LDA run on Ga2AlB2As5 (space group R3m, rhombohedral) (remark: doubtful: the gap is so narrow that the bands may be inverted) finished: mean electron effective mass = 0.22 electron masses
HLE17 run on Cs2ZnI3Cl (space group Immm) finished: mean electron effective mass = 0.60 electron masses
r2SCAN run on ZrTi3N4O2 (space group Amm2, orthorhombic) (remark: doubtful) finished: mean electron effective mass = 0.35 electron masses
r2SCAN run on strontium orthosilicate (space group I4/mmm, tetragonal) finished: mean electron effective mass = 0.55 electron masses
vdW-DF-cx run on CuCNSe (space group R3m, rhombohedral) finished: mean electron effective mass = 0.62 electron masses
LDA run on GaAlSSe2 (space group Cc, monoclinic) finished: mean electron effective mass = 0.20 electron masses
r2SCAN run on MgBeSn2As4 (space group I-4, tetragonal) (remark: doubtful) finished: mean electron effective mass = 0.09 electron masses
PBEsol run on ordered Cs0.25Li0.75Br (space group Pm-3m, cubic) finished: mean electron effective mass = 0.39 electron masses
LDA+U run on Cu2InAlO4 (space group C2/m, monoclinic) finished: mean electron effective mass = 0.45 electron masses
PBEsol run on RbNaLi2Te2 (space group P4mm, tetragonal) finished: mean electron effective mass = 0.24 electron masses
PBEsol+SOC run on RbLuRuH6 (space group F-43m, cubic) finished: mean electron effective mass = 0.79 electron masses
MGGAC run on Be2Zn4S2TeSe3 (space group C2, monoclinic) finished: mean electron effective mass = 0.27 electron masses
r2SCAN run on strontium thioaluminate (space group I422, tetragonal) finished: mean electron effective mass = 0.59 electron masses
LDA run on CsLuO2 (space group P63/mmc, hexagonal) finished: mean electron effective mass = 0.43 electron masses
r2SCAN run on GaSc2In2N5 (space group C2/m, monoclinic) finished: mean electron effective mass = 0.20 electron masses
r2SCAN run on Cd4SSe2Te (space group I-42m, tetragonal) finished: mean electron effective mass = 0.10 electron masses
LDA run on NiSiO3 (space group R3c) (remark: doubtful) finished: mean electron effective mass = 4.22 electron masses
PBEsol run on Mg8Te7O (space group P3m1) finished: mean electron effective mass = 0.18 electron masses
r2SCAN run on SrSnF6 (space group Fm-3m) finished: mean electron effective mass = 0.72 electron masses
r2SCAN run on TaIrSn (space group F-43m, cubic) finished: mean electron effective mass = 0.29 electron masses
r2SCAN+D3(BJ) run on MgCdZn2S4 (space group I-42m, tetragonal) finished: mean electron effective mass = 0.21 electron masses
optB86b-vdW run on RbKZn2P2 (space group P-3m1, trigonal) finished: mean electron effective mass = 0.13 electron masses
MS0 run on NaLi3Sn2O6 (space group P1, triclinic) finished: mean electron effective mass = 0.44 electron masses
vdW-DF3-opt2 run on KNa2VO4 (space group I-42m, tetragonal) finished: mean electron effective mass = 2.23 electron masses